Crystal & System & Method & Remark & ²⁹Si HFC A_xx (principal value of smallest magnitude) [MHz] & Median-magnitude eigenvalue of A(²⁹Si) [MHz] & Largest-magnitude principal component of A(²⁹Si) [MHz] \\
\hline
4H-SiC & pair made of a sulfur-on-carbon substitution and a vanadium-on-silicon substitution, 4H polytype, charge 0, spin 3/2, on the quasi-cubic site of C and the quasi-cubic site of Si, about Cs symmetry, nucleus: Si with 4 C at 1.82 to 1.91 Å, 3.14 Å from the atom with the most spin, mean of 2 alike & HSE06 & the isotropic part lacks core polarization & -24.9 & -25.1 & -27.4 \\